Calculations on an intermetallic Ni7Pt(110) slab (Fm-3m, No. 225) with DFT-r2SCAN yield a surface energy γ of 2.37 J m⁻².